compound	space group	theory	energy separation between the two highest valence bands [eV]
monoclinic CsAgSrCl₄ (cesium silver strontium chloride)	P2₁/m	r2SCAN+rVV10	0.02
rhombohedral Ba₈As₃PCl₄	R3̄m	r2SCAN+rVV10	0.00
triclinic C₁₁H₁₁BrO₂S	P1̄	r2SCAN+rVV10	0.03
orthorhombic KLiBaH₄ (potassium lithium barium hydride)	Cmcm	DFT (r2SCAN)	0.63